optB88-vdW gives tetragonal intermetallic Rh2PdAl (P4/mmm) (remark: doubtful: it includes the strain energy of another functional's geometry) a ΔH_f of -0.45 eV/atom. PBEsol gives rhombohedral potassium rubidium copper arsenide KRb2Cu3As2 (R-3m) an elastic Debye temperature θ_D of 159.3 K.